- FePdSi4 in R-3m, (11-20) surface, 7.5 Å film: DFT-PBEsol avg. NN distance rNN 2.301 Å, distance between the top and bottom atomic planes of the slab 5.807 Å, minimum atomic pair distance r_min 2.259 Å
- orthorhombic NiCoGe2 in Pmc21, (010) surface plane, 17.9 Å slab: DFT-PBE avg. NN distance rNN 2.335 Å, distance between the top and bottom atomic planes of the slab 16.43 Å, minimum atomic pair distance r_min 2.295 Å
- trigonal HfSSe in P3m1, 2D sheet, N = 5 layers: PBE+D3(BJ) avg. NN distance rNN 2.584 Å, vertical distance between the top and bottom atoms 26.76 Å, average spacing between neighboring layers 5.930 Å
- MgZnTe2 in R3m, (11-20) surface, 11.0 Å film: DFT-PBEsol avg. NN distance rNN 2.645 Å, distance between the top and bottom atomic planes of the slab 9.466 Å, minimum atomic pair distance r_min 2.577 Å
- rhombohedral NbHf3C4 in R-3m, (11-20) surface plane, 4.9 Å slab: DFT-PBE avg. NN distance rNN 2.224 Å, distance between the top and bottom atomic planes of the slab 3.235 Å, minimum atomic pair distance r_min 2.161 Å
- B2 PtAl in Pm-3m, (110) surface, 6.6 Å film: DFT-PBE avg. NN distance rNN 2.622 Å, distance between the top and bottom atomic planes of the slab 4.472 Å, minimum atomic pair distance r_min 2.564 Å
- MgCa, (11-20)-oriented film, ~7 Å thick ({110} of the parent cubic lattice), outermost Ca replaced by Li: DFT-PBE avg. NN distance rNN 3.257 Å, vertical distance between the top and bottom atoms 5.075 Å, nearest-neighbor distance between a substituted site and the rest of the film 3.273 Å
- trigonal ZnCuMgO3 in P3m1, (11-20) surface plane, 9.6 Å slab: DFT-PBEsol avg. NN distance rNN 1.898 Å, distance between the top and bottom atomic planes of the slab 8.145 Å, minimum atomic pair distance r_min 1.815 Å
- AlSb, (110)-oriented film, t ≈ 9 Å, outermost Sb atoms replaced with P: DFT-PBEsol avg. NN distance rNN 2.449 Å, vertical distance between the top and bottom atoms 6.222 Å, nearest-neighbor distance between a substituted site and the rest of the film 2.347 Å
- rhombohedral ordered AlP0.2As0.8 in R3m, (11-20) surface plane, 6.0 Å slab: DFT-PBE avg. NN distance rNN 2.431 Å, distance between the top and bottom atomic planes of the slab 4.522 Å, minimum atomic pair distance r_min 2.335 Å
- rutile RuO2, (100) surface plane, 6.7 Å slab: DFT-PBEsol avg. NN distance rNN 1.907 Å, distance between the top and bottom atomic planes of the slab 6.363 Å, minimum atomic pair distance r_min 1.893 Å
- Sb4Se3Te3 in C2/m, sheet, 2 layers: r²SCAN+D3(BJ) avg. NN distance rNN 2.884 Å, vertical distance between the top and bottom atoms 17.31 Å, average spacing between neighboring layers 10.07 Å
- monoclinic NbTaO5 in P21/m, (010) surface plane, 5.7 Å slab: DFT-PBEsol avg. NN distance rNN 1.874 Å, distance between the top and bottom atomic planes of the slab 5.162 Å, minimum atomic pair distance r_min 1.811 Å
- PtCuAl2 in P21, (100) surface, 9.5 Å film: DFT-PBEsol avg. NN distance rNN 2.461 Å, distance between the top and bottom atomic planes of the slab 8.369 Å, minimum atomic pair distance r_min 2.399 Å
- L12 Cu3Pt, (111) surface plane, 6.5 Å slab: DFT-PBE avg. NN distance rNN 2.600 Å, distance between the top and bottom atomic planes of the slab 4.272 Å, minimum atomic pair distance r_min 2.592 Å
- tetragonal PdCo2 in I4/mmm, (110) surface plane, 7.5 Å slab: DFT-PBE avg. NN distance rNN 2.424 Å, distance between the top and bottom atomic planes of the slab 5.876 Å, minimum atomic pair distance r_min 2.317 Å
- ThCr2Si2-type Pd2BaAs2, (100) surface plane, 6.8 Å slab: DFT-PBE avg. NN distance rNN 2.688 Å, distance between the top and bottom atomic planes of the slab 4.670 Å, minimum atomic pair distance r_min 2.480 Å
- Cu, (110) surface plane, 8.8 Å slab: DFT-PBEsol avg. NN distance rNN 2.462 Å, distance between the top and bottom atomic planes of the slab 7.388 Å, minimum atomic pair distance r_min 2.447 Å
- Mn3Sn in P63/mmc, (0001) surface, 8.5 Å film: DFT-PBEsol avg. NN distance rNN 2.515 Å, distance between the top and bottom atomic planes of the slab 6.924 Å, minimum atomic pair distance r_min 2.422 Å
- tetragonal NiRuHf2 in P4/mmm, (110) surface plane, 6.8 Å slab: DFT-PBE avg. NN distance rNN 2.700 Å, distance between the top and bottom atomic planes of the slab 4.586 Å, minimum atomic pair distance r_min 2.604 Å
- tetragonal AuHf2 in I4/mmm, (110) surface plane, 11.3 Å slab: DFT-PBEsol avg. NN distance rNN 2.865 Å, distance between the top and bottom atomic planes of the slab 8.941 Å, minimum atomic pair distance r_min 2.839 Å
- monoclinic SnGeSb2Te5 in Cm, (010) surface plane, 6.2 Å slab: DFT-PBE avg. NN distance rNN 2.811 Å, distance between the top and bottom atomic planes of the slab 3.702 Å, minimum atomic pair distance r_min 2.721 Å
- monoclinic ordered PtGe0.5Si0.5 in P21/m, (010) surface plane, 5.5 Å slab: DFT-PBE avg. NN distance rNN 2.426 Å, distance between the top and bottom atomic planes of the slab 3.898 Å, minimum atomic pair distance r_min 2.377 Å
- MgZn2O3 in P3m1, (11-20) surface, 4.8 Å film: DFT (LDA) avg. NN distance rNN 1.869 Å, distance between the top and bottom atomic planes of the slab 3.238 Å, minimum atomic pair distance r_min 1.826 Å